Computed values

Crystal	Case	Functional	Remark	Result
an O vacancy near the interface of amorphous SiO2 on amorphous InGaZnO4 (model 2)	0.5 Å into the amorphous InGaZnO4 from interface 1, at a site bonded to 1 In + 1 Si + 1 Zn	DFT-HSE06	one site in one model	total spin magnetisation in charge state 0 0.00 μB; shortest interatomic distance across the vacant site, Zn-In, for charge state q = 0 3.29 Å
hydrogen interstitial close to the amorphous HfO2/amorphous InGaZn4O7 interface	z = 1.8 Å into a-HfO2 (z = 0 at interface 1), nearest bonded atoms 1 O at q = +1, 1 Ga and 1 Zn at q = -1	DFT-HSE06	one site in one model; its depth differs with its charge	total spin magnetisation in charge state -1 0.00 μB; minimum bond length at the H atom (H–Zn bond), charge state -1 1.647 Å; intrinsic atomic orbital (IAO) partial charge of H in charge state -1 -0.39 e
interstitial C near the interface of SiO2 on the polar faces of 4H-SiC	0.9 Å into the amorphous SiO2 from interface 2, the C face, (000-1), of 4H-SiC against SiO2, bonded to 2 O + 1 Si at charge +1, bonded to 2 O + 2 Si at charge -2	DFT-HSE06	one site in one model; the defect moves or rebonds away from this site; its depth differs with its charge	total spin magnetisation in charge state -1 1 μB; minimum bond length at the C atom (C–O bond), charge state -1 1.333 Å; intrinsic atomic orbital (IAO) partial charge of C in charge state -1 0.04 e; largest atomic Hirshfeld spin population, on C, charge state -1 0.53 μB
regular Si-Si bond with added H and Cl near the interface of SiO2 on Si(001) (model 2)	d_int = 1.9 Å (in Si, from interface #1)	DFT-HSE06	one site in one model	total spin magnetisation in charge state +2 0.00 μB